Calculated properties

r²SCAN predicts that monoclinic ZnPd2Si2 [C2/m, No. 12] has a Re ε_r at 633 nm wavelength of 2.8 and a dielectric loss factor ε″ at 633 nm wavelength of 24.
HSE06 gives SrCuF5 [C2/c] a calculated smallest direct band-gap energy E_g,dir of 3.53 eV.
r²SCAN predicts that orthorhombic CuY2Si3 [Imm2, No. 44] has a stiffness matrix element C11 of 148 GPa, a stiffness matrix element C12 of 71.3 GPa, a stiffness matrix element C13 of 71.0 GPa, a stiffness matrix element C22 of 189 GPa, a stiffness matrix element C23 of 50.8 GPa and a stiffness matrix element C33 of 245 GPa.
r²SCAN predicts that hexagonal Pb3La5Sb [P63/mcm, No. 193] has an electronic density of states at the Fermi level N(E_F) of 0.29 per eV per atom.
r2SCAN+U predicts that monoclinic Fe2O3H3Cl [P21/c, No. 14] has an average electron effective mass of 0.44 mₑ.
r2SCAN+rVV10 gives Sr3Au2Sb2 [C2/m] an imaginary part of the dielectric constant due to interband transitions at 0.5 eV of 12, an imaginary part of the dielectric constant due to interband transitions at 0.75 eV of 7.6, an imaginary part of the dielectric constant due to interband transitions at 1 eV of 7.0, an imaginary part of the dielectric constant due to interband transitions at 1.25 eV of 10, an imaginary part of the dielectric constant due to interband transitions at 1.5 eV of 12 and an imaginary part of the dielectric constant due to interband transitions at 2 eV of 7.0.
r2SCAN+rVV10 predicts that tetragonal InAg2BaTe4 [I-42m, No. 121] has an E_f of -0.67 eV atom⁻¹.
r²SCAN predicts that hexagonal ordered ZrSb0.5P0.5 [P63/mmc, No. 194] has a mean Bader charge on zirconium atoms of 1.59 e, a mean Bader charge on antimony atoms of -1.27 e and a mean Bader charge on phosphorus atoms of -1.91 e.